First-principles data

PET-MAD-S 1.6 (machine-learned potential) run on RbNaTeBr6 (space group P312) (remark: without LO-TO splitting) finished: highest Γ-point phonon frequency = 206 cm^-1
MACE-MPA-0 (machine-learned potential) run on HfTiSi (space group P4/nmm) (remark: without LO-TO splitting) finished: highest Γ-point phonon frequency = 313 cm^-1
HSE06 run on CaCd3O4 (space group Pmmm) (remark: without LO-TO splitting) finished: highest Γ-point phonon frequency = 452 cm^-1
PET-OMat-S (machine-learned potential) run on SrMn2P2 (space group P-3m1) (remark: without LO-TO splitting) finished: highest Γ-point phonon frequency = 379 cm^-1
HSE06 run on Ga2Sb2TeS3Se2 (space group P1) (remark: without LO-TO splitting) finished: highest Γ-point phonon frequency = 356 cm^-1
HSE06 run on Zr3C2 (space group P-3m1), +1.5% biaxial strain in the (11-20) plane (remark: without LO-TO splitting) finished: highest Γ-point phonon frequency = 576 cm^-1
HSE06 run on W2SO5 (space group P4mm), +1.5% biaxial strain in the (110) plane, other dimensions held (remark: without LO-TO splitting) finished: highest Γ-point phonon frequency = 1078 cm^-1
r2SCAN run on Si2Ge3C (space group Cm) (remark: without LO-TO splitting) finished: highest Γ-point phonon frequency = 721 cm^-1
r²SCAN+D3(BJ) run on Ca2In2S5 (space group P-3m1), +1.6% biaxial strain in the (0001) plane (remark: without LO-TO splitting) finished: highest Γ-point phonon frequency = 416 cm^-1
r2SCAN run on CaNiCu2 (space group R3m) (remark: without LO-TO splitting) finished: highest Γ-point phonon frequency = 268 cm^-1
SOGGA run on BaPtAl6 (space group P4/mmm) (remark: without LO-TO splitting) finished: highest Γ-point phonon frequency = 388 cm^-1
PBEsol run on ordered Sn0.25Si0.75 (space group P3m1), -3% uniaxial strain along [0001] (remark: without LO-TO splitting) finished: highest Γ-point phonon frequency = 476 cm^-1
optB88-vdW run on NbVAu2 (space group P4/mmm), +1.5% biaxial strain in the (110) plane (remark: without LO-TO splitting) finished: highest Γ-point phonon frequency = 191 cm^-1
r2SCAN run on In3GaSb4 (space group R3m) (remark: without LO-TO splitting) finished: highest Γ-point phonon frequency = 207 cm^-1
r2SCAN run on MgCd2S3 (space group P-3m1), -1% biaxial strain in the (0001) plane (remark: without LO-TO splitting) finished: highest Γ-point phonon frequency = 330 cm^-1
r2SCAN run on Si2N2O (space group Cmc21), +3% biaxial strain in the (001) plane (remark: without LO-TO splitting) finished: highest Γ-point phonon frequency = 1019 cm^-1